Calculated properties

Ca1 Pt4 Sb2 (P42/mnm) by DFT-r2SCAN -> electric field gradient (EFG) Vzz at platinum nuclei -3.63 ×10²¹ V/m², Pt quadrupolar asymmetry parameter ηQ 0.71
Cu3 Hf2 Pt1 (P4mm) by DFT-r2SCAN -> electric field gradient (EFG) Vzz at platinum nuclei -16.8 ×10²¹ V/m², Pt quadrupolar asymmetry parameter ηQ 0.00
Pt1 Zn5 Zr1 (P4/mmm) by DFT-r2SCAN -> electric field gradient (EFG) Vzz at platinum nuclei -17.1 ×10²¹ V/m², Pt quadrupolar asymmetry parameter ηQ 0.00
Au1 Ga1 Ni1 (Cmcm) by DFT-r2SCAN -> electric field gradient (EFG) Vzz at gold nuclei 14.1 ×10²¹ V/m², Au quadrupolar asymmetry parameter ηQ 0.23
Al2 Au1 Ti3 (Cmmm) by DFT-r2SCAN -> electric field gradient (EFG) Vzz at gold nuclei -28.1 ×10²¹ V/m², Au quadrupolar asymmetry parameter ηQ 0.08, magnitude of e²qQ/h at the Au site 372 MHz, highest-frequency Au NQR line 186 MHz
FeNiIrZn (I-4m2) by DFT-r2SCAN -> electric field gradient (EFG) Vzz at iridium nuclei 7.88 ×10²¹ V/m², Ir quadrupolar asymmetry parameter ηQ 0.00, magnitude of e²qQ/h at the Ir site 156 MHz, highest-frequency Ir NQR line 77.8 MHz
Ir1 La1 Si1 (P213) by DFT-r2SCAN -> electric field gradient (EFG) Vzz at lanthanum nuclei 0.37 ×10²¹ V/m², magnitude of e²qQ/h at the La site 1.87 MHz, highest-frequency La NQR line 0.400 MHz, electric field gradient (EFG) Vzz at iridium nuclei 37.4 ×10²¹ V/m², Ir quadrupolar asymmetry parameter ηQ 0.00
Au1 Ga1 In1 (P4/nmm) by DFT-r2SCAN -> electric field gradient (EFG) Vzz at gold nuclei 1.47 ×10²¹ V/m², Au quadrupolar asymmetry parameter ηQ 0.00, magnitude of e²qQ/h at the Au site 19.5 MHz, highest-frequency Au NQR line 9.73 MHz
Fe3 Ir1 Y2 (P63/mmc) by DFT-r2SCAN -> electric field gradient (EFG) Vzz at iridium nuclei -18.3 ×10²¹ V/m², Ir quadrupolar asymmetry parameter ηQ 0.00
Pt1 Sb3 Te4 Y8 (R-3m) by r2SCAN+rVV10 -> electric field gradient (EFG) Vzz at platinum nuclei -7.25 ×10²¹ V/m², Pt quadrupolar asymmetry parameter ηQ 0.00
KTl2OsBr8 (P2/m) by r2SCAN+rVV10 -> electric field gradient (EFG) Vzz at osmium nuclei -18.4 ×10²¹ V/m², Os quadrupolar asymmetry parameter ηQ 0.08, magnitude of e²qQ/h at the Os site 382 MHz, highest-frequency Os NQR line 191 MHz
Au4 Ca1 Pd1 (F-43m) by DFT-r2SCAN -> electric field gradient (EFG) Vzz at gold nuclei -25.1 ×10²¹ V/m², Au quadrupolar asymmetry parameter ηQ 0.00, magnitude of e²qQ/h at the Au site 332 MHz, highest-frequency Au NQR line 166 MHz